DFT results

DFT-PBEsol predicts that scheelite calcium tungsten oxide has a calculated lowest direct bandgap of 4.08 eV.